Computed values

Crystal & Space group & Method & Remark & Energy of mixing from HgS and BeS in the F-43m structure [meV/atom] \\
\hline
Be1 Hg1 S2 & No. 115 & PET-OMAD-S (machine-learned potential) & doubtful: the cell and its end members may not have kept one structure & 71.94 \\